Simulation summary

| compound | space group | method | remark | formation energy [eV atom⁻¹] |
|---|---|---|---|---|
| KSe8 | I4/mmm | mBEEF | - | -0.05 |
| Ba₂O₆PbSn | C2/m, No. 12 | HSE06 | - | -1.96 |
| Ag₂Tl | Cm, No. 8 | r2SCAN | - | 0.12 |
| SiZn₄ | I4/m, No. 87 | PBEsol | - | 0.13 |
| GeO₈SiSn₂ | C2/m, No. 12 | r2SCAN | - | -2.05 |
| Zr2Nb2VN5 | P3m1 | HSE06 | doubtful: it includes the strain energy of another functional's geometry | -1.24 |
| Y5SbAs4 | Immm | LDA | doubtful: it includes the strain energy of another functional's geometry | -1.53 |
| Cr₈Ta₃V | P4̄m2, No. 115 | LDA | doubtful: it includes the strain energy of another functional's geometry | -0.04 |